Calculated properties

Crystal, Space group, Case, Functional, Remark, Result
AlIn, #123, -, GGA-PBEsol, -, D(E) averaged from about 0.4 eV below to about 0.4 eV above EF 0.409 states/eV per atom; mixing energy relative to In and Al in the I4/mmm structure 160.8 meV per atom
MnAu2, #139, "neutral Au vacancy (V_Au), 27-atom supercell", vdW-DF-cx, -, D(E) averaged from about 0.4 eV below to about 0.4 eV above EF 0.392 states/eV per atom; spin polarisation of the electronic states near the Fermi level -16.45 %; M_tot per cell 36.22 Bohr magnetons; largest atomic spin magnetic moment 4.066 Bohr magnetons
Pd5TlAs, P4/mmm, "neutral Tl-on-Pd antisite (12-fold site), 28-atom cell", LDA, -, D(E) averaged from about 0.4 eV below to about 0.4 eV above EF 0.302 states/eV per atom
mitrofanovite Pt3Te4, -, -, GGA-PBEsol, -, D(E) averaged from about 0.4 eV below to about 0.4 eV above EF 0.349 states/eV per atom
SnGe2S2Se3Te, -, freestanding sheet, GGA-PBE, doubtful, D(E) averaged from about 0.4 eV below to about 0.4 eV above EF 0.244 states/eV per atom
Ga5Al3N3Sb3As2, #156, -, LDA, -, D(E) averaged from about 0.4 eV below to about 0.4 eV above EF 0.213 states/eV per atom
TaNb3Al12, #47, "Ti-on-Nb substitution (Ti_Nb) (site 2 of 2), substituted fraction x = 1/6", GGA-PBE, -, D(E) averaged from about 0.4 eV below to about 0.4 eV above EF 0.208 states/eV per atom
Fe6AsP2, P-6, -, r²SCAN, -, D(E) averaged from about 0.4 eV below to about 0.4 eV above EF 0.717 states/eV per atom; spin polarisation of the electronic states near the Fermi level -51.39 %; largest atomic spin magnetic moment 2.507 Bohr magnetons
cubic Laves phase HfZn2, -, -, GGA-PBE, "doubtful: the average over energy may be far from the value at the Fermi level itself, and can even change the other way", D(E) averaged from about 0.4 eV below to about 0.4 eV above EF 0.906 states/eV per atom
TaNbSe2Te2, #187, "Al-on-Nb substitution (Al_Nb), substituted fraction x = 1/4", PBE+D3(BJ), -, D(E) averaged from about 0.4 eV below to about 0.4 eV above EF 0.707 states/eV per atom
InGaTe2, #6, -, PBE+D4, doubtful, D(E) averaged from about 0.4 eV below to about 0.4 eV above EF 0.432 states/eV per atom
PbGe, #216, "Sb-on-Ge substitution (Sb_Ge), substituted fraction x = 1/16", rev-vdW-DF2, -, D(E) averaged from about 0.4 eV below to about 0.4 eV above EF 0.201 states/eV per atom
HfZrN2, #123, "neutral N vacancy (V_N) (next to 4 Hf and 2 Zr), biaxially strained by +1% in the (001) plane, cell of 32 atoms", r²SCAN+rVV10, -, D(E) averaged from about 0.4 eV below to about 0.4 eV above EF 0.316 states/eV per atom
Zr2HfSnTe8, #10, -, GGA-PBE, -, D(E) averaged from about 0.4 eV below to about 0.4 eV above EF 0.416 states/eV per atom
MnNiAl2, #123, -, GGA-PBEsol, -, D(E) averaged from about 0.4 eV below to about 0.4 eV above EF 0.605 states/eV per atom; spin polarisation of the electronic states near the Fermi level -36.03 %; largest atomic spin magnetic moment 1.091 Bohr magnetons
Ag3Cu3Sn2, #25, "In-on-Sn substitution (In_Sn) (site 2 of 2), 12.5% In substitution", GGA-PBEsol, doubtful, D(E) averaged from about 0.4 eV below to about 0.4 eV above EF 0.265 states/eV per atom
NbMoTe4, #187, "neutral Te vacancy (V_Te) (next to 3 Nb), 24-atom supercell", optB88-vdW, -, D(E) averaged from about 0.4 eV below to about 0.4 eV above EF 0.302 states/eV per atom
Ge3Si2C, #156, -, LDA, -, D(E) averaged from about 0.4 eV below to about 0.4 eV above EF 0.112 states/eV per atom
Ti3CN2, P21/m, "neutral C vacancy, 24-atom cell", LDA, -, D(E) averaged from about 0.4 eV below to about 0.4 eV above EF 0.368 states/eV per atom
Zr6CN5, #10, "neutral native N interstitial (N_i), 24-atom supercell", r²SCAN, -, D(E) averaged from about 0.4 eV below to about 0.4 eV above EF 0.251 states/eV per atom
Ruddlesden–Popper Sr3Ir2O7, #68, "neutral O vacancy (V_O) (site 1 of 3), 48-atom supercell", GGA-PBEsol, doubtful, D(E) averaged from about 0.4 eV below to about 0.4 eV above EF 0.513 states/eV per atom
NbW2MoSe8, #25, "Sb-on-Se substitution (Sb_Se) (next to 2 Nb and 1 W), 12.5% Sb substitution", GFN1-xTB (tight binding), "doubtful: the average over energy may be far from the value at the Fermi level itself, and can even change the other way", D(E) averaged from about 0.4 eV below to about 0.4 eV above EF 0.409 states/eV per atom
Si3CGe2, Cm, "N substituting for C (site 2 of 2), 1 in 6", r²SCAN, -, D(E) averaged from about 0.4 eV below to about 0.4 eV above EF 0.080 states/eV per atom
α-tin monoxide, -, -, PBE+D3(BJ), -, D(E) averaged from about 0.4 eV below to about 0.4 eV above EF 0.042 states/eV per atom